zinc-blende ZnS (F-43m), -3% uniaxial strain along [001] | TASK | CBM effective mass: 0.24 mₑ; vs observed: unstrained ZnS (zincblende, F-43m): electron mass 0.34 m_e (average mass at zone centre)